Calculated properties

Formula, Space group, Case, Functional, Result, observed
Al4P3As, R3m, "(11-20) surface, 7.9 Å film", DFT (PBE), average nearest-neighbor distance 2.361 Å; slab thickness between the outermost nuclei 6.641 Å; minimum interatomic distance 2.334 Å, -
Ta2Si3C5, P3m1, "B substituting for C (site 5 of 5), 20% B", DFT (PBE), a-axis length 3.209 Å; c-axis length 13.83 Å; average of the 4 shortest interatomic distances from the doping site 2.103 Å; relative change in volume per atom 2.796 %, -
Pd3Ru2PtSi3, Amm2, -, vdW-DF-C09, "near-Fermi-level density of states (DOS, window half-width ≈ 0.4 eV) 0.588 states/eV per atom", -
Sr2Pb2BiAs2Cl3, Cm, -, DFT-LDA, average volume per atom 28 Å3/atom, -
CuAl5S8, F-43m, -, PBE+D3, calculated largest energy gap near the Fermi level 1.383 eV; calculated ε(lowest unoccupied) − ε(highest occupied) 1.383 eV, -
TiNbB2, Amm2, "zirconium-for-niobium substitution, on 1 of 7 sublattice sites", DFT-LDA, "near-Fermi-level density of states (DOS, window half-width ≈ 0.4 eV) 0.462 states/eV per atom", -
Ge2Sb2Te5, Cm, "(010) surface, 12.2 Å film", r²SCAN+rVV10, ionization potential (IP) 4.7 eV, -
2H β-gallium monoselenide, -, "ultrathin sheet, 2L", DFT-LDA, hole effective mass (harmonic mean over directions) 2.026 m_0, -
boron nitride, P-6m2, -, r²SCAN+rVV10, a-axis length 2.502 Å; c-axis length 6.449 Å, "a = 2.504, c = 6.674 Å (α-BN, graphite type)"
Ga2AlAs3, Imm2, -, PBE0@PBE, calculated minimum direct energy gap 2.041 eV, -
MnP-type NiSi, Pnma, "(001) surface, 11.0 Å film", AM05, "near-Fermi-level density of states (DOS, window half-width ≈ 0.2 eV) 0.378 states/eV per atom", -
HfZrN2, I41/amd, "(001) surface, 9.1 Å film", DFT (PBE), calculated energy gap 0.0 eV, -
CuPt-ordered Ga0.5Al0.5As, R3m, -, DFT (PBEsol), a-axis length 4.022 Å; c-axis length 19.70 Å, -
orthorhombic tridymite (silicon(IV) oxide), C2221, "(110)-oriented surface, 4.4 Å thick layer", HSE06@PBE, ionization potential (IP) 9.7 eV, SiO2 (amorphous): ionisation energy 9.4 eV
Ti2CN(10-10) surface, R-3m, 4.4 Å thick layer, r²SCAN+rVV10, "near-Fermi-level density of states (DOS, window half-width ≈ 0.2 eV) 0.716 states/eV per atom", -
Ta2PdSe6, C2/m, -, r²SCAN+D3(BJ), average volume per atom 22 Å3/atom, -
KAgO2(010) surface, P21/c, 5.6 Å thick layer, MACE-MPA-0 (machine-learned potential), surface energy 0.5 J/m², -
orthorhombic ZnSiN2, Pna21, "(100) surface, 5.2 Å film", DFT (PBE), calculated minimum direct energy gap 2.626 eV, -
Hf4CN(100) surface, Cmmm, 7.6 Å thick layer, DFT (PBE), workfunction 3.6 eV, -
HfTiSi6O16, C2, -, DFT (PBE), calculated energy gap 4.5 eV, -
Zn2CdHg3Te6, Cm, "(010) surface, 6.7 Å film", HSE06 hybrid DFT, electron affinity 3.6 eV, -
ordered HgS0.5Se0.5(11-20) surface, P3m1, 8.5 Å thick layer, DFT (PBEsol), ionization potential (IP) 5.6 eV, -
stannic selenide, -, ultrathin sheet, HSE06 hybrid DFT, electron affinity 5.1 eV, -
MgGe3O4, P21/m, -, DFT (PBE), calculated energy gap 1.2 eV, -